Calculated properties

## Y2SnAlC in P4/mmm
DFT (r2SCAN) results
E_f: -0.61 eV per atom

## Cd3PbSSe2Te in Cm
MS2 results
remark: doubtful: it includes the strain energy of another functional's geometry
E_f: -0.45 eV per atom

## TiW3 in Cmcm
DFT (r2SCAN) results
calculated electronic band gap: 0.00 eV

## C2GeSi5 in Amm2
WC results
D(E) averaged from about 0.2 eV below to about 0.2 eV above EF: 0.102 states/eV per atom

## SSn3Te2 in Cm
PET-OMat-S (machine-learned potential) results
compression modulus: 29 GPa

## HfMo in Fd-3m
DFT (r2SCAN) results
lowest zone-center optical phonon frequency (negative if imaginary): 117.3 1/cm

## MgO3Zn2 in P-3m1
DFT (r2SCAN) results
mean atomic volume: 9.6 Å3/atom

## SiGeS2Se2 in C2/m
rVV10 results
D(E) averaged from about 0.4 eV below to about 0.4 eV above EF: 0.241 states/eV per atom
highest Γ-point phonon frequency of the simulation cell: 494.2 1/cm